Computed values

BaO16Ti8 (P-1) / r2SCAN+U and HSE06 / static dielectric constant 41.2
europium(II) hydride (Pnma) / r2SCAN and HSE06 / static dielectric constant 10.3
B2BiHO5 (P3_1) / r2SCAN / static dielectric constant 19.8
pyrochlore Dy2O7Tc2 / r2SCAN and HSE06 / static dielectric constant 20.1
sulvanite-type copper vanadium telluride (P-43m) / r2SCAN and r2SCAN+rVV10 / static dielectric constant 11.4
CH5B9Br5Cs (P4/nmm) / r2SCAN and r2SCAN+rVV10 / static dielectric constant 4.0
calcium tantalum oxynitride (Pmc2_1) / r2SCAN / static dielectric constant 62.1
GaS3Sc (Pnma) / r2SCAN / static dielectric constant 10.1
antimony sulfide (P2_1/c) / r2SCAN and r2SCAN+rVV10 / static dielectric constant 14.5; vs lab value: Sb2S3 (Pnma): static permittivity 15 (in the basal plane)
schafarzikite-type MgO4Sb2 / r2SCAN / static dielectric constant 9.1
BaO6Ru2 (P-31m) / PBEsol+U / static dielectric constant 18.9
BBaFO3Zn (P-6) / r2SCAN / static dielectric constant 9.8